Task: estimate the r2SCAN+rVV10 result for the (111) surface of non-polar orthorhombic (Pbcn) HfO2 (bare, lowest termination found) (remark: not checked against measurements).
Answer: surface energy 1.71 J/m²